Calculated properties

compound, symmetry, case, functional, remark, result
"Ru(0001), with a quarter layer of O in hcp hollows (2×2)", -, "band of the skeletal bend at N bonded to two C, Hf and Ru (one mode per cell) at the reacting site after the step Hf(NMe2)4 → Hf(NMe2)3* + NMe2*, cell area 1.0 nm²", r2SCAN+rVV10, such values missed their lab check in r2SCAN+rVV10; the product may have lower forms, "ω_harm 441 cm-1; harmonic freq. (deuterated, H → D) 377 cm-1"
F_O in amorphous In-Ga-Zn-O (In:Ga:Zn = 3:2:1), -, at an O site with original Ga–O bonds of 1.85 and 1.97 Å and In–O bonds of 2.25 and 2.63 Å, r²SCAN, a learned potential made the glass; not checked against measurements; one site in one model, "Fermi level, counted upwards from the conduction band minimum, at which the ion takes two electrons and parts into a neutral O vacancy and a distant ion (charge +1) 0.74 eV"
V_Si near the Al2O3/Si(001) interface, -, "Al2O3/Si(001) interface 1 at the upper face of the Si, 4.6 Å deep in Si, site with Si coordination number 4", HSE06, one site in one model; the defect moves or rebonds away from this site; a nearby site is lower; a lower state of another sort isn't counted; includes a wider rearrangement of the stack; not converged with the cell's size; this method missed its lab check; includes rebonding, ΔQ (0/-2) 15.4 amu^½ Å
monoclinic ZrO2, P21/c, "vanadium (V, which isn't a vacancy) on Zr's site, charge 0, spin 1/2, about C1 symmetry, nucleus: Zr with 7 O at 2.07 to 2.28 Å, 3.31 Å from the atom with the most spin", PBEsol on HSE06 geometries, hardly checked against measurements for such a metal; the isotropic part is numerically unsure by about 3 MHz; the isotropic part lacks core polarization, isotropic component of the ⁹¹Zr hyperfine tensor -8.06 MHz
"bare θ-TaN(0001), ending in Ta", -, "ordered monolayer of the phosphonic acid C12H27O3P (R-PO(OH)2 → RPO3H* + ½ H2, R = dodecyl), packing density 4.48 molecules/nm², 1 per supercell", rev-vdW-DF2, this kind of calculation missed its lab check; such changes were mostly too negative, WF shift vs. uncoated substrate -3.26 eV
gaseous SO3, -, name: sulfur trioxide, B2GP-PLYP-D3(BJ)//ωB97X-D3(BJ), "this method's vertical and adiabatic electronic energies are in an impossible order, so at least one is poor", ionisation energy (vertical) 12.80 eV
interstitial O near the interface of orthorhombic Hf0.5Zr0.5O2(100) on amorphous SiO2, -, "0.8 Å into the amorphous SiO2 from interface 2, bonded to 1 O + 1 Si at charge +2, bonded to 1 Hf + 2 Si at charge -2", HSE06, one site in one model; this method missed its lab check, effective correlation energy U_eff at charge state 0 1.89 eV
the gas-phase ligand exchange Sc(MeCp)3 + AlCl3 → Sc(MeCp)2Cl + Al(MeCp)Cl2, -, -, PBE0-D3(BJ)//ωB97X-D3(BJ), not checked against measurements, relative enthalpy ΔH of the singlet TS in step 1 of 2 at 298 K (separated reactants as zero) -97.6 kJ mol⁻¹
bond-breaking step NH3* → NH2* + hydrogen adatom on iridium (211) with a preadsorbed NH density of 9.1 nm⁻², -, surface cell area 1.09 nm², RPBE//rev-vdW-DF2, "not checked against measurements; the layer rearranges into a higher form than its reference, and a lower one may exist", "energy change of the surface reaction, each species adsorbed on its own 0.65 eV"
dissociation of SiCl3F* into SiCl2F* and Cl* on the Si-terminated HfSi(210) surface (lattice parameters b < c < a), -, -, harmonic transition-state theory on RPBE//rev-vdW-DF2, the saddle is mainly another motion than the bond's breaking, "300 °C reverse rate constant per site at unit coverages, log10(k/s⁻¹) -6.7; common logarithm of the reaction probability per molecule striking the surface from the gas at 300 °C -9.2"
non-crystalline Si3N4 functionalized with NH2 at 4.3 groups/nm² and NH at 4.3 groups/nm², -, "C atom (bonded to 3 H and N; C-N 1.46 Å) of intact adsorbed Hf(NMe2)4, 0.86 nm⁻² coverage", HSE06 ΔSCF on r2SCAN+rVV10 geometries, "not checked against measurements; one small patch, and a learned potential made the glass; the surface is metastable, as it has a lower form; a bond of the surface opens", "core-level C 1s binding-energy shift relative to C bonded to 3 H and N in gaseous Hf(NMe2)4, a mean over 8 such atoms -1.67 eV"
Ni(111) whose terrace holds 1.2 Cl atoms per nm², -, "etch step *Ni + *Cl → NiCl(g) (the Ni is an adatom, and takes Cl from the terrace), 0.83 nm² surface cell", rev-vdW-DF2//r2SCAN+rVV10, not checked against measurements, surface reaction energy before product desorption 0.08 eV; E_rxn to the adsorbed product (lowest-energy configuration found) -0.06 eV